First-principles data

[transition-state theory on ωB97M-V//r2SCAN+rVV10] a-HfO2 (6.7 OH/nm²), butanethiol adsorbed, 1.19 nm² supercell, gas pressure 10 Pa (remark: not checked against measurements; one patch of a glass that a learned potential made): log10 of the equilibrium fractional coverage by the intact molecule, ignoring reactions (250 °C) = -3.3